Simulation summary

| Formula | Space group | System | Functional | Remark | Result | experimental value |
|---|---|---|---|---|---|---|
| monoclinic Zr2NbC2 | C2/c, No. 15 | in the Ta2NbC2 lattice | r2SCAN | - | average DOS within approximately ±0.2 eV of the Fermi level 0.461 states/eV per atom | - |
| triclinic Si5Ge3 | P1, No. 1 | - | PBEsol | - | formation energy from the elements 0.1 eV per atom | - |
| rhombohedral Ga4P3As | R-3m, No. 166 | - | PBEsol | - | average DOS within approximately ±0.2 eV of the Fermi level 0.470 states/eV per atom | - |
| Ga2AlAs3 | P3m1 | +3.6% biaxial strain in the (0001) plane | PBEsol | - | V/N 24 Å³ per atom | - |
| orthorhombic W2AuPd3 | Pmm2, No. 25 | +1.6% uniaxial deformation along [001] | LDA | - | theoretical band gap 0.0 eV | - |
| monoclinic scandium oxide | - | -1.5% uniaxial deformation along [001] | r2SCAN | - | first-shell O bond distance (max.) 2.510 Å; ⟨ε⊥⟩ 0.446 % | - |
| trigonal Au9CdIn2 | P-3m1, No. 164 | - | MACE-MPA-0 (machine-learned potential) | - | minimum optical phonon frequency ω_min at the Γ point (imaginary modes negative) 34.01 cm^-1 | - |
| NaCaP | F-43m | - | PET-OMat-S+D3(BJ) (machine-learned potential) | without LO-TO splitting | highest Γ-point phonon frequency 243 cm^-1 | - |
| tetragonal Rh3Pt3Au2Zn4 | I4/mmm, No. 139 | -2.4% uniaxial deformation along [001] | r2SCAN | - | unit-cell edge length a 4.257 Å; lattice constant c 19.16 Å; crystal density 14.82 g/cm^3; mean nearest-neighbour (NN) spacing 2.614 Å; shortest Rh–X distance (X in the first shell) 2.574 Å; ⟨ε⊥⟩ 1.131 % | - |
| K2NiF4-type Ca2SiO4 | I4/mmm | - | SevenNet-l3i5 (machine-learned potential) | - | formation energy from the elements -2.9 eV per atom | Ca2SiO4 (β, P21/c): formation enthalpy = -3.4165 eV/atom |
| rhombohedral LaIrH6 | R-3m, No. 166 | -1.2% (11-20) biaxial strain | r2SCAN+D3(BJ) | without LO-TO splitting | highest Γ-point phonon frequency 2173 cm^-1 | - |
| monoclinic FeSbS | P21/c, No. 14 | - | PET-OMAD-S (machine-learned potential) | - | Hill-averaged shear modulus GH 83.37 GPa; E_VRH 206.6 GPa; VRH Poisson's ratio 0.239; polycrystalline longitudinal sound velocity 5.785 km/s; S-wave velocity of the polycrystalline material 3.387 km/s; θD from elastic constants 444.0 K | - |